{"compound": "Rh deposition on Rh(111) by thermal ALD with sequential exposures to the amidinate Rh(Me-amd)(CO)2 and to HCHO", "system": "doses: 10 Pa for 2 s then 100 Pa for 10 s, with 5 s purges, Me-amd: N,N'-dimethylacetamidinate", "method": "a mean-field microkinetic model on optB88-vdW//rev-vdW-DF2 (worse than guessing on published processes)", "remark": "this model missed its lab check; the model has no sink for the precursor's carbon, so any that stays limits growth; no growth of Rh, with solid C favoured; that may be false, as this functional puts deposition too far uphill", "net areal density of Rh atoms added per cycle at 100 °C [atoms/nm²]": 0.0080, "net areal density of Rh atoms added per cycle at 200 °C [atoms/nm²]": 0.035}
{"compound": "[RhCl(CO)2]2/purge/SiH2Cl2/purge sequence for thermal RhSi ALD on MnP-structured RhSi(011) with Si termination (cell axes b < a < c)", "system": "doses: 10 Pa for 2 s then 100 Pa for 10 s, with 5 s purges", "method": "a mean-field microkinetic model on optB88-vdW//rev-vdW-DF2 (worse than guessing on published processes)", "remark": "this model missed its lab check; growth from the precursor alone may be false; the model has no sink for the precursor's carbon, so any that stays limits growth; some by-products' volatility is assumed; saturation is unsure, as dense layers rebuild the surface; unlimited, CVD-like growth from an endless supply of gas; the amount may depend on the film's assumed reach", "net areal density of Rh atoms added per cycle at 400 °C [atoms/nm²]": 35, "net areal density of Si atoms added per cycle at 400 °C [atoms/nm²]": 39}